Calculated properties

Crystal & Symmetry & Method & Modulus of rigidity [GPa] & Young's modulus [GPa] \\
\hline
Ca$_5$In$_2$As$_6$ & Pbam, no. 55 & r2SCAN & 33 & 81 \\
Rh$_2$Te$_3$ & R$\bar{3}$c, no. 167 & r2SCAN & 45 & 118 \\